First-principles data

According to PET-OMAD-S (machine-learned potential), PbCdSeTe (R3m) has a bulk elastic modulus of 50 GPa. According to PET-MAD-S 1.6 (machine-learned potential), Ga3Al2P3As2 (Cm) has a bulk elastic modulus of 73 GPa.